## H interstitial near the amorphous HfO₂/amorphous Al₂O₃ interface, 2.7 Å inside a-HfO₂ from interface 1, coordinated by 1 O (q = +1) or 2 Hf (q = -1)
HISS results
remark: one site in one model; shallow levels aren't counted; includes a wider rearrangement of the stack; its depth differs with its charge
stable charge with the Fermi level at the VBM of amorphous HfO2: 1 e
stable charge with the Fermi level at the CBM of amorphous HfO2: -1 e